DD-PBE0 on HSE06 geometries predicts that H_i-Zr_Hf in monoclinic HfO2 [P2_1/c] (defect charge 0, electron spin 1/2, point symmetry ~C1) (remark: this charge is never the stable one) has a combined contribution of all hydrogen atoms to the net spin magnetisation of 0.01 electrons, a combined contribution of all hafnium atoms to the net spin magnetisation of 0.21 electrons, a combined contribution of all oxygen atoms to the net spin magnetisation of 0.30 electrons and a combined contribution of all zirconium atoms to the net spin magnetisation of 0.47 electrons.